First-principles data

ScTaN2O [Pmc21]
functional: r2SCAN
mean atomic volume: 12.1 Å^3/atom